First-principles data

- the gas-phase oxidative addition WCp2 + PH3 → WH(PH2)Cp2: ωB97X-D3(BJ) Hirshfeld (stockholder) charge of tungsten in the product 0.21 e